Task: estimate the optB86b-vdW on r2SCAN geometries result for K dissolved in orthorhombic IrSi (Pnma, no. 62) (chemical potentials bounded by the elemental phases or spontaneous vacancy formation, competing compounds not considered) (remark: the same calculation in r2SCAN missed its lab check; may not be converged with the cell's size; this route is in doubt).
Answer: equilibrium Ea for Si-vacancy-assisted diffusion from the ground-state site, Ir-rich 2.46 eV and Si-rich equilibrium activation enthalpy of diffusion via V_Si, with its most stable site as the zero of energy 5.80 eV

Q: What does LAK on r2SCAN geometries give for V-doped SiGe (F-43m, 3.7×10²⁰ cm⁻³, 1.56% of Ge sites substituted) (long-range-ordered alloy, regularly spaced neutral dopants, constrained to the pristine r2SCAN cell, no SO coupling) (remark: not checked against measurements)?
A: The minority-channel V d-level centroid in the conduction band, E − E_VBM is 2.13 eV, the bottom of the minority-spin V d level in the conduction band above the valence band edge is 1.73 eV, the E_top of the minority-spin V d conduction-band level − E_VBM is 2.53 eV, the electron filling of the minority-spin vanadium d level within the conduction band is 0.0 % and the V projection of the minority-spin V d-like band in the CB is 31 %.

Task: estimate the rev-vdW-DF2 with HSE06 band edges result for a Co atom occupying an Al lattice site (CoAl) in cubic ordered In0.25Al0.75P (P-43m, no. 215) (ordered alloy, chemical potentials referenced to the elemental phases) (remark: not checked against measurements).
Answer: E_form (EF at midgap) 2.34 eV and thermodynamically stable charge state at EF = E_VBM + Eg/2 -1 e

Q: What does r2SCAN+rVV10 give for the band of the rock of CH3 bonded to C (mixed with the skeletal bend at C bonded to three C and O; skeletal bend at Hf bonded to two Cl and three O; the 5th highest in wavenumber of 5 such; one mode per cell) at the reacting site after the step O-HfCl3* + tBuOH → O-HfCl2(OtBu)* + HCl (earlier: HfCl4 binds at O-H and loses Cl as HCl) on OH-terminated α-cristobalite SiO2(101) with 4.9 single Si-OH groups per nm² (1.6 nm² supercell) (remark: such values missed their lab check in r2SCAN+rVV10; the product may have lower forms)?
A: The harmonic frequency is 464 cm⁻¹ and the harmonic vibrational frequency upon H-to-D isotopic substitution is 397 cm⁻¹.